DFT results

Compound & Symmetry & System & Functional & Remark & Result \\
\hline
monoclinic Sb$_7$O$_5$F$_{11}$ & C2 & P = 5 GPa & GGA-PBEsol & - & lattice parameter a 13.28 angstrom; lattice constant b 5.205 angstrom; c-axis lattice parameter 8.817 angstrom; mass density 6.262 g cm⁻³; average nearest-neighbor distance 2.103 angstrom; shortest O nearest-neighbour distance 2.037 angstrom \\
tetragonal Sc$_2$CrPt$_9$ & P4/mmm & - & PET-OMat-S (machine-learned potential) & - & Hill-averaged shear modulus G$_H$ 86.81 GPa; Young's modulus (Voigt–Reuss–Hill average) 226.6 GPa; elastic tensor component C$_{11}$ 270.7 GPa; elastic tensor component C$_{12}$ 157.1 GPa; elastic tensor component C$_{13}$ 152.8 GPa; elastic tensor component C$_{33}$ 276.0 GPa \\
MgZnLa2In2 & Cmcm & - & SCAN+rVV10 & doubtful: it includes the strain energy of another functional's geometry & E$_{form}$ -0.5 eV atom⁻¹ \\
orthorhombic Sr$_2$Si & Pnma & - & r²SCAN & - & average electron effective mass 0.25 m0 \\
monoclinic Mg$_3$LuTi$_2$N$_3$O$_3$ & C2/m & - & r²SCAN & - & bulk modulus B$_0$ 198 GPa \\
trigonal YLuIn$_2$O$_6$ & P$\bar{3}$m1 & - & r²SCAN & - & E$_{form}$ -2.9 eV atom⁻¹ \\
hexagonal Mg$_2$CoSn & P6$_3$/mmc & +1% biaxial strain parallel to (0001), zero out-of-plane strain & LDA & - & D(E) averaged from about 0.2 eV below to about 0.2 eV above E$_F$ 0.600 states/eV per atom \\
rhombohedral Y$_8$Te$_3$ & R$\bar{3}$m & - & GGA-PBEsol & - & theoretical energy band gap 0.0 eV \\
trigonal Ni$_3$Co$_4$Pt$_3$ & P3m1 & - & vdW-DF2 & - & D(E) averaged from about 0.2 eV below to about 0.2 eV above E$_F$ 1.374 states/eV per atom; spin polarisation in the vicinity of the Fermi level -71.94 %; maximum local spin moment 1.896 μB \\
tetragonal ZrSnSe$_2$S$_2$ & P$\bar{4}$ & biaxial ε$_∥$ = +2.4%, (110) plane & r²SCAN & - & average electron effective mass 0.63 m0 \\
monoclinic NaBiW$_2$S$_8$ & C2/m & - & sX-LDA & - & theoretical smallest valence-to-conduction band gap at the same k-point 0.789 eV \\
cubic Cs$_3$PoF & Pm$\bar{3}$m & - & LDA & - & orientationally averaged effective hole mass (harmonic average) 0.391 m0; Hill-averaged shear modulus G$_H$ 13.23 GPa; Young's modulus (Voigt–Reuss–Hill average) 34.01 GPa; elastic tensor component C$_{11}$ 49.01 GPa; elastic tensor component C$_{12}$ 15.21 GPa \\
monoclinic PbGe$_7$SeTe$_7$ & Cm & uniaxial strain ∥ [100]: -4.5%, transverse dimensions constant & HSE06 & - & theoretical energy band gap 0.6 eV \\
cubic MoAl$_{12}$ & Im$\bar{3}$ & - & LDA & - & theoretical energy band gap 0.0 eV \\
tetragonal Zr$_4$Ag$_3$Au$_5$ & I4mm & - & MACE-MPA-0 (machine-learned potential) & - & elastic tensor component C$_{44}$ 50.75 GPa; ν (Hill average) 0.385; speed of sound (longitudinal, polycrystalline) 3.485 km/s; transverse elastic wave velocity in the polycrystal 1.505 km/s; Debye temperature from elastic constants 188.6 K \\
monoclinic PdFe$_2$Te$_4$ & C2/m & ↑↓↑↓ spin order & AM05 & doubtful & energy referenced to the calculation started from parallel spins 22.83 meV per Fe atom \\
trigonal SrCoInO$_6$ & P$\bar{3}$1c & - & PET-OMat-S (machine-learned potential) & - & elastic tensor component C$_{44}$ 34.46 GPa; ν (Hill average) 0.320; speed of sound (longitudinal, polycrystalline) 5.005 km/s; transverse elastic wave velocity in the polycrystal 2.575 km/s; Debye temperature from elastic constants 352.4 K \\
CoTeBr & P3m1 & - & vdW-DF2 & - & E$_{form}$ -0.4 eV atom⁻¹ \\
CoAgInSb & Pmn21 & - & GGA-PBEsol & - & E$_{form}$ 0.0 eV atom⁻¹ \\
tetragonal MoCo$_2$Ni & I4/mmm & - & EAM (force field) & doubtful: it relaxed to a cell whose proportions differ from the given one's by over 8% & elastic tensor component C$_{11}$ 112.8 GPa; elastic tensor component C$_{12}$ 195.0 GPa; elastic tensor component C$_{13}$ 137.2 GPa; elastic tensor component C$_{33}$ 195.1 GPa; elastic tensor component C$_{44}$ 85.17 GPa \\
tetragonal Ti$_2$Nb$_2$MoNi & P4mm & biaxial ε$_∥$ = +3%, (110) plane & HSE06 & - & theoretical energy band gap 0.0 eV \\
orthorhombic AgFeSnSe$_4$ & Imma & biaxial ε$_∥$ = +1%, (001) plane & r²SCAN & - & D(E) averaged from about 0.4 eV below to about 0.4 eV above E$_F$ 0.271 states/eV per atom; spin polarisation in the vicinity of the Fermi level -35.68 %; maximum local spin moment 1.201 μB \\
trigonal Sn$_2$ZrS$_4$Te$_2$ & P$\bar{3}$m1 & P = 2 GPa & HSE06 & - & D(E) averaged from about 0.2 eV below to about 0.2 eV above E$_F$ 0.183 states/eV per atom \\
monoclinic Fe$_2$Pd$_2$Ni$_3$ & C2/m & biaxial ε$_∥$ = +0.8%, (001) plane & GGA-PBEsol & - & lattice parameter a 8.259 angstrom; lattice constant b 3.625 angstrom; c-axis lattice parameter 5.701 angstrom; mass density 9.832 g cm⁻³; average nearest-neighbor distance 2.507 angstrom; shortest Fe nearest-neighbour distance 2.490 angstrom \\